Simulation summary

At the TASK level, an O vacancy with added S near the interface of amorphous SiO2 on amorphous InGaZnO4 (3.3 Å into the amorphous InGaZnO4 from interface 1) (remark: one site in one model; a metastable level in HSE06; the passivant doesn't stay bonded at the defect; includes a wider rearrangement of the stack; an unsure charge correction; the same calculation in HSE06 missed its lab check) shows a +5/+4 trap level above the valence band edge of amorphous InGaZnO4 of 1.11 eV.
At the TASK level, interstitial O atom in the vicinity of the a-HfO2/a-InGaZnO4 interface (5.5 Å from interface 2 in a-HfO2, coordinated by 2 Hf and 1 O in the +2 charge state and by 3 Hf in the -2 charge state) (remark: one site in one model; a metastable level in HSE06; the glass itself may hold the carrier; the defect moves or rebonds away from this site; its depth differs with its charge; the same calculation in HSE06 missed its lab check) shows a +2/+1 trap level above the valence band edge of amorphous InGaZnO4 of 0.44 eV.